Formula; Symmetry; Functional; Static dielectric constant
Cu₂P₂SeS; Cc; DFT (r2SCAN); 13.8